Computed values

DD-r2SCAN predicts that substitutional Bi on the Y site in cubic O3Y2 (at the Y site with 6 O neighbors (average distance 2.28 Å), spin moment 1 μB in the -3 charge state and 0 μB in the -4 charge state) (remark: one charge is never the lowest (negative U); it has rearranged away from the named sites; the same atoms are lower as another defect; the host also self-traps holes; such values missed their lab check) has a photon energy of vertical emission on hole capture at charge -4, if radiative of 4.90 eV. HISS gives substitutional Tc on the Ga site in cubic AsGa (spin state with total moment 1 μB for defect charge +1 and 0 μB for defect charge 0) (remark: such values missed their lab check) a classical (Franck-Condon) emission energy for radiative electron capture at charge +1 of 1.43 eV, an optical ionization energy (vertical) for electron detrapping from charge 0 of 1.59 eV, a photon energy of vertical emission on hole capture at charge 0, if radiative of 0.13 eV and a vertical valence-band-to-defect transition energy, initial charge +1 of 0.29 eV. DFT-r2SCAN predicts that a C interstitial in monoclinic O2Zr (M_tot = 1 μ_B at q = -3, M_tot = 0 μ_B at q = -4, metastable state at q = -3) (remark: one charge is never the lowest (negative U); the same atoms are lower as another defect; the host also self-traps holes; such energies were too low in their lab check) has a photon energy of vertical emission on hole capture at charge -4, if radiative of 1.59 eV and a vertical valence-band-to-defect transition energy, initial charge -3 of 3.99 eV. HISS predicts that interstitial H in zinc-blende GaP in F-43m (net spin 0 μB at charge +1 and 1 μB at charge 0, in a metastable form at charge 0) (remark: one charge is never the lowest (negative U); such values missed their lab check) has a classical (Franck-Condon) emission energy for radiative electron capture at charge +1 of 0.33 eV, an optical ionization energy (vertical) for electron detrapping from charge 0 of 0.97 eV, a photon energy of vertical emission on hole capture at charge 0, if radiative of 1.57 eV and a vertical valence-band-to-defect transition energy, initial charge +1 of 2.21 eV. DFT-HSE06 gives a H interstitial paired with substitutional Al on the Zr site in ordered Hf0.5Zr0.5O2 in Pc (spin state with total moment 1 μB for defect charge +1 and 0 μB for defect charge 0) (remark: the same atoms are lower as another defect; such energies were too low in their lab check) a classical (Franck-Condon) emission energy for radiative electron capture at charge +1 of 3.29 eV. HISS predicts that a vacant Ga site paired with substitutional Hf on the Ga site in β-Ga2O3 (at Ga sites with 4 O neighbors (average 1.84 Å) and 4 O neighbors (average 1.84 Å), spin moment 1 μB in the -1 charge state and 0 μB in the -2 charge state, with the -1 charge state in a metastable structure) (remark: it has rearranged away from the named sites; one charge is never the lowest (negative U); such values missed their lab check) has a classical (Franck-Condon) emission energy for radiative electron capture at charge -1 of 1.74 eV and an optical ionization energy (vertical) for electron detrapping from charge -2 of 4.69 eV. HISS gives substitutional Cr on the La site in hexagonal La2O3 (spin state with total moment 3 μB for defect charge 0 and 4 μB for defect charge -1) (remark: such values missed their lab check) a classical (Franck-Condon) emission energy for radiative electron capture at charge 0 of 0.50 eV and an optical ionization energy (vertical) for electron detrapping from charge -1 of 4.40 eV. DFT-r2SCAN predicts that substitutional Sc on the Si site paired with substitutional P on the C site in 4H-CSi (on the quasi-cubic site of C and the quasi-cubic site of Si, net spin 1 μB at charge +1 and 0 μB at charge 0) (remark: such energies were too low in their lab check) has a classical (Franck-Condon) emission energy for radiative electron capture at charge +1 of 2.26 eV and a vertical valence-band-to-defect transition energy, initial charge +1 of 0.35 eV. DFT-r2SCAN gives a W interstitial in sapphire (Al2O3) (spin state with total moment 2 μB for defect charge +2 and 1 μB for defect charge +1) (remark: such energies were too low in their lab check) a classical (Franck-Condon) emission energy for radiative electron capture at charge +2 of 1.35 eV, an optical ionization energy (vertical) for electron detrapping from charge +1 of 3.54 eV, a photon energy of vertical emission on hole capture at charge +1, if radiative of 3.61 eV and a vertical valence-band-to-defect transition energy, initial charge +2 of 5.80 eV. DFT-r2SCAN predicts that a H interstitial paired with substitutional N on the O site in bixbyite In2O3 in Ia-3 (M_tot = 1 μ_B at q = +3, M_tot = 0 μ_B at q = +2, metastable state at q = +3) (remark: it has rearranged away from the named sites; one charge is never the lowest (negative U); the pair isn't bound at some charges; one charge would lose its carrier to a band; such energies were too low in their lab check) has a classical (Franck-Condon) emission energy for radiative electron capture at charge +3 of 0.59 eV. DFT-HSE06 gives substitutional Fe on the Si site in sinoite (N2OSi2) (spin state with total moment 3 μB for defect charge +1 and 4 μB for defect charge 0) (remark: the spin is unsure; such energies were too low in their lab check) a classical (Franck-Condon) emission energy for radiative electron capture at charge +1 of 5.69 eV and a vertical valence-band-to-defect transition energy, initial charge +1 of 0.91 eV. DFT-r2SCAN gives substitutional Bi on the Ti site in anatase O2Ti in I41/amd (spin state with total moment 0 μB for defect charge +1 and 1 μB for defect charge 0) (remark: one charge is never the lowest (negative U); the host also self-traps holes; such energies were too low in their lab check) a photon energy of vertical emission on hole capture at charge 0, if radiative of 1.24 eV. DFT-r2SCAN predicts that Hf on Si's site next to interstitial F in α-quartz SiO2 in P3221 (net spin 0 μB at charge +1 and 1 μB at charge 0, in a metastable form at charge +1) (remark: the same atoms are lower as another defect; one charge would lose its carrier to a band; such energies were too low in their lab check) has a classical (Franck-Condon) emission energy for radiative electron capture at charge +1 of 3.74 eV and a vertical valence-band-to-defect transition energy, initial charge +1 of 2.87 eV. HISS predicts that a H interstitial paired with a vacant Hf site in baddeleyite-type HfO2 (spin state with total moment 1 μB for defect charge 0 and 0 μB for defect charge -1) (remark: the host also self-traps holes; such values missed their lab check) has a photon energy of vertical emission on hole capture at charge -1, if radiative of 0.60 eV and a vertical valence-band-to-defect transition energy, initial charge 0 of 3.96 eV. DFT-HSE06 gives a substitutional N impurity paired with a substitutional C impurity in Ge-I (spin state with total moment 1 μB for defect charge 0 and 0 μB for defect charge -1) (remark: such energies were too low in their lab check) a classical (Franck-Condon) emission energy for radiative electron capture at charge 0 of 0.32 eV, an optical ionization energy (vertical) for electron detrapping from charge -1 of 0.56 eV, a photon energy of vertical emission on hole capture at charge -1, if radiative of 0.23 eV and a vertical valence-band-to-defect transition energy, initial charge 0 of 0.47 eV. DD-r2SCAN gives P on O's site in wurtzite ZnO in P63mc (net spin 1 μB at charge +4 and 0 μB at charge +3) (remark: it has rearranged away from the named sites; one charge is never the lowest (negative U); the same atoms are lower as another defect; an unsure charge correction; such values missed their lab check) a classical (Franck-Condon) emission energy for radiative electron capture at charge +4 of 0.81 eV, an optical ionization energy (vertical) for electron detrapping from charge +3 of 3.14 eV, a photon energy of vertical emission on hole capture at charge +3, if radiative of 0.21 eV and a vertical valence-band-to-defect transition energy, initial charge +4 of 2.54 eV.